Simulation summary

| crystal | symmetry | system | theory | remark | result |
|---|---|---|---|---|---|
| CsKCa2P2 | P4mm | - | PBEsol on HSE06 bands+SOC | - | spherically averaged electron mobility μn (300 K) 78.69 cm²/Vs; μe in the basal plane at 300 K 80.84 cm²/Vs; 300 K electron mobility along the crystallographic c-axis 74.38 cm²/Vs |
| SrCaBr2 | R-3m | - | r2SCAN-L | - | DOS within ~0.2 eV of EF 0.593 states/eV per atom; average electron speed at the Fermi level 3.040 10⁵ m/s |
| rhombohedral aluminum carbide | - | strained +1.8% in shear between [0001] and [11-20] | r²SCAN | - | strain energy Es 1.346 meV/atom; shear component of the stress tensor 2.091 GPa |
| Na3Ir3Se5S | Cm | - | GGA-PBEsol | - | V/N 19.8 A^3/atom |
| Al2Ga2Sr2TeS7 | Cm, #8 | ε_[100] = -2.4%, uniaxial | r²SCAN | doubtful: two programs disagree under PBEsol | maximum first-shell S–neighbour separation r_max 2.299 Å |
| SnCuCa2N | P4/mmm, #123 | - | GGA-PBEsol | - | V/N 19.3 A^3/atom |
| PtLa2 | I4/mcm, #140 | - | MS0 | - | computed bandgap energy 0.00 eV |
| MoNbZr2N4 | Pmm2, #25 | - | HSE | - | V/N 10.9 A^3/atom |
| scheelite lutetium niobate | - | - | r²SCAN | - | wavenumber of the lowest-lying optical phonon at the Brillouin zone centre (negative if imaginary) 106.0 cm⁻¹; average ε∞ 4.590; orientationally averaged refractive index in the long-wavelength limit 2.143; birefringence (ne − no) -0.078 |
| SnPt2ZnSr | I-4m2, #119 | - | GAM | - | DOS within ~0.2 eV of EF 0.426 states/eV per atom |
| TaRhPt | P63/mmc | - | HSE | without LO-TO splitting | highest phonon wavenumber at q = 0 (without LO–TO splitting) 195 cm⁻¹ |
| HfNb2 | Cmcm | on the lattice of TiNb2 | r²SCAN | - | wavenumber of the lowest-lying optical phonon at the Brillouin zone centre (negative if imaginary) 78.10 cm⁻¹ |